Q: What does r2SCAN+rVV10 give for a Cl atom (in a molecule with no bond to the surface; bonded to 3 F) of intact adsorbed ClF3 on (2×1)-reconstructed Si(100) surface with one Si–OH and one Si–H per dimer, all Si–OH on the same side of the row (adsorbate coverage of 0.85 per nm²) (remark: the surface is metastable, as it has a lower form; at best metastable, as a reacted form is lower)?
A: The shortest Cl–F bond is 1.66 Å, the maximum bond distance r_max(Cl–F) is 1.83 Å and the height along the surface normal, measured from the adsorbate-free slab's topmost heavy atom is 1.8 Å.